DFT results

SnNiCuAg (F-43m) was studied in DFT (PBEsol), where its E<sub>f</sub> equals 0.1 eV/atom.

Within SevenNet-0 (machine-learned potential), Ni<sub>2</sub>Pt<sub>3</sub>MnFe<sub>2</sub> (Cmmm) is found to have an incompressibility of 74 GPa.

Within MACE-MPA-0 (machine-learned potential), WTiHfC (P-6m2) is found to have an E<sub>f</sub> of -0.3 eV/atom.

When unstrained ZnS (4H, P63mc) is measured, the band gap is 3.85 eV. 4H-zinc monosulfide (+3% biaxial strain in the (0001) plane) was studied in DFT (PBE), where its calculated direct band gap equals 1.771 eV.